First-principles data

crystal & space group & method & total magnetic moment per atom [μB/atom] \\
\hline
CaHf4N6 & P2/m & r2SCAN & 0.0 \\
Zn3Si7P6 & I-43m & r2SCAN & 0.1 \\